Simulation summary

formula & functional & work of separation per unit area [J m⁻²] & shortest nearest-neighbour distance across the interface [angstrom] & potential step due to the interface dipole [eV] \\
\hline
I-42d ZnGeAs2(110) on F-43m GaAs(110) & r2SCAN+rVV10 & 1.67 & 2.42 & 0.0766 \\